Computed values

formula; case; theory; remark; result
a-SiO₂ with a surface OH coverage of 4.1 per nm²; "reaction O-H* + HfCl4 → O-HfCl3* + HCl at a full inhibitor layer of pivalic acid (bound by tBuCOOH + OH* → C5H9O2* + H2O; 2.8 per nm²), less one molecule per cell,, in-plane cell area 1.45 nm², pressure of the gas 10 Pa"; transition-state theory on ωB97M-V//r2SCAN+rVV10; "not checked against measurements; one patch of a glass that a learned potential made; the slab has a lower form; with estimated vibrations"; "Arrhenius activation energy of the reaction from the adsorbed state (250 °C) 0.58 eV; log10 of the rate constant of the reaction from the adsorbed state in s⁻¹ (250 °C) 7.5; log10 of the reverse rate constant in s⁻¹ (250 °C) 9.1; Arrhenius activation energy of desorption of the gaseous product (250 °C) 0.36 eV; log10 of the rate constant of desorption of the gaseous product in s⁻¹ (250 °C) 12.2; log10 of the reaction probability per collision (250 °C) 0.0"
bare tungsten(110); "reaction HfCp(NMe2)3 → C11H22HfN3* + H* (by C-H scission; HfCp(NMe2)3 = (cyclopentadienyl)tris(dimethylamido)hafnium) at a full inhibitor layer of 1,3-dimethylimidazol-2-ylidene (bound by IMe → C5H7N2* + ½ H2; 3.4 per nm²), less one molecule per cell,, in-plane cell area 1.48 nm², pressure of the gas 10 Pa"; transition-state theory on r2SCAN+rVV10; "not checked against measurements; with estimated vibrations"; "Arrhenius activation energy of the reaction from the adsorbed state (250 °C) 0.01 eV; log10 of the prefactor of the reaction from the adsorbed state in s⁻¹ (250 °C) 8.2; log10 of the rate constant of the reaction from the adsorbed state in s⁻¹ (250 °C) 8.1; log10 of the reverse rate constant in s⁻¹ (250 °C) 2.1; log10 of the reaction probability per collision (250 °C) -2.3"
a-Al₂O₃ with a surface OH coverage of 7.2 per nm²; reaction O-H* + InMe3 → O-InMe2* + CH4 (InMe3 = trimethylindium), in-plane cell area 1.11 nm², pressure of the gas 10 Pa; transition-state theory on HSE06-D3(BJ)//r2SCAN+rVV10; "r2SCAN+rVV10 missed its lab check on sticking probabilities; includes a surface proton's move; one patch of a glass that a learned potential made; the slab has a lower form; with estimated vibrations"; "Arrhenius activation energy of the reaction from the adsorbed state (250 °C) 0.42 eV; log10 of the rate constant of the reaction from the adsorbed state in s⁻¹ (250 °C) 9.0"
bare Ru(0001); "reaction [C4H10O3P]H* + Hf(NEtMe)4 → [C4H10O3P]Hf(NEtMe)3* + HNEtMe (Hf(NEtMe)4 = tetrakis(ethylmethylamido)hafnium) at a full inhibitor layer of butylphosphonic acid (bound by BuPO3H2 → PC4H10O3* + ½ H2; 5.7 per nm²), less one molecule per cell,, 1.57 nm² cell, gas at 10 Pa"; transition-state theory on optB88-vdW//r2SCAN+rVV10; "not checked against measurements; a higher saddle may lie on the way; from a constrained structure, not a true saddle; the reference layer relaxed to a lower form; with estimated vibrations"; "Arrhenius activation energy of the reaction from the adsorbed state (250 °C) 1.77 eV; log10 of the rate constant of the reaction from the adsorbed state in s⁻¹ (250 °C) -7.3; log10 of the reaction probability per collision (250 °C) -19.7"
a-HfO₂ with a surface OH coverage of 6.7 per nm²; "reaction O-H* + Hf(OtBu)4 → O-Hf(OtBu)3* + tBuOH (Hf(OtBu)4 = tetrakis(tert-butoxo)hafnium) at a full inhibitor layer of acetic acid (bound by AcOH + OH* → C2H3O2* + H2O; 6.7 per nm²), less one molecule per cell,, in-plane cell area 1.19 nm², pressure of the gas 10 Pa"; transition-state theory on optB88-vdW//r2SCAN+rVV10; "not checked against measurements; a higher saddle may lie on the way; a surface atom is drawn up, over an unknown barrier; an unconfirmed saddle; crowded by its periodic images; one patch of a glass that a learned potential made; with estimated vibrations"; "Arrhenius activation energy of the reaction from the adsorbed state (250 °C) 1.25 eV; log10 of the rate constant of the reaction from the adsorbed state in s⁻¹ (250 °C) 1.0"
pristine (100) surface of TiN; "reaction [C2H5O]* + MoCl5 → Cl* + [C2H5O]MoCl4 at a full inhibitor layer of ethanol (bound by EtOH → C2H5O* + ½ H2; 6.7 per nm²), in-plane cell area 1.78 nm², pressure of the gas 10 Pa"; transition-state theory on r2SCAN+rVV10; "not checked against measurements; each molecule is taken to wait as the bound ion; from a constrained structure, not a true saddle; the adsorbed precursor is ionized, so this holds only at about one per cell; with estimated vibrations"; "Arrhenius activation energy of the reaction from the adsorbed state (400 °C) 1.65 eV; log10 of the prefactor of the reaction from the adsorbed state in s⁻¹ (400 °C) 10.8; log10 of the rate constant of the reaction from the adsorbed state in s⁻¹ (400 °C) -1.6"
amorphous Si3N4 with 4.3 NH2 and 4.3 NH per nm²; "reaction [C2H3O2]* + Mo(C6H6)2 → [C2H3O2]Mo(C6H6)* + C6H6 at a full inhibitor layer of acetic acid (bound by AcOH + NH2* → C2H3O2* + NH3; 4.3 per nm²), less one molecule per cell,, 1.16 nm² cell, gas at 10 Pa"; transition-state theory on optB88-vdW//r2SCAN+rVV10; "not checked against measurements; from a constrained structure, not a true saddle; its edge-sharing tetrahedra may be unusually reactive; one patch of a glass that a learned potential made; the slab has a lower form; the true top may be higher; with estimated vibrations"; "Arrhenius activation energy of the reaction from the adsorbed state (250 °C) 0.71 eV; log10 of the rate constant of the reaction from the adsorbed state in s⁻¹ (250 °C) 5.4"
bare Cu(111); "reaction HfCl4 → HfCl3* + Cl* at a full inhibitor layer of diethyl sulfide (bound by Et2S → C4H9S* + ½ H2; 2.7 per nm²), less one molecule per cell,, 1.48 nm² cell, gas at 10 Pa"; transition-state theory on optB88-vdW//r2SCAN+rVV10; "not checked against measurements; the inhibitors move aside, over an unknown barrier; with estimated vibrations"; "Arrhenius activation energy of the reaction from the adsorbed state (250 °C) 0.30 eV; log10 of the rate constant of the reaction from the adsorbed state in s⁻¹ (250 °C) 10.2; log10 of the reverse rate constant in s⁻¹ (250 °C) 11.7; log10 of the forward rate per site in s⁻¹, ignoring the reverse reaction (250 °C) 4.1"
bare Ge(100) in the p(2×2) buckled-dimer reconstruction; reaction SiHCl3 → SiHCl2* + Cl*, in-plane cell area 1.28 nm², pressure of the gas 10 Pa; transition-state theory on rev-vdW-DF2//r2SCAN+rVV10; "this method missed its lab check on sticking probabilities; a lower path may exist"; "Arrhenius activation energy of the reaction from the adsorbed state (250 °C) 0.43 eV; log10 of the rate constant of the reaction from the adsorbed state in s⁻¹ (250 °C) 8.0; log10 of the reverse rate constant in s⁻¹ (250 °C) -1.2; log10 of the forward rate per site in s⁻¹, ignoring the reverse reaction (250 °C) -0.8"
amorphous MoO₃ with an OH density of 4.1 nm⁻², as a model of native Mo oxide; "reaction O-H* + Hf(NMe2)4 → O-Hf(NMe2)3* + HNMe2 (Hf(NMe2)4 = tetrakis(dimethylamido)hafnium) at a full inhibitor layer of acetic acid (bound by AcOH + OH* → C2H3O2* + H2O; 4.1 per nm²), less one molecule per cell,, in-plane cell area 1.46 nm², pressure of the gas 10 Pa"; transition-state theory on HSE06-D3(BJ)//r2SCAN+rVV10; "not checked against measurements; a structure isn't fully relaxed; from a constrained structure, not a true saddle; its electronic state is in doubt; one patch of a glass that a learned potential made; the reference layer relaxed to a lower form; the true top may be higher; with estimated vibrations"; "Arrhenius activation energy of the reaction from the adsorbed state (250 °C) 0.21 eV; log10 of the rate constant of the reaction from the adsorbed state in s⁻¹ (250 °C) 11.1; log10 of the reverse rate constant in s⁻¹ (250 °C) 4.6; log10 of the reaction probability per collision (250 °C) 0.0"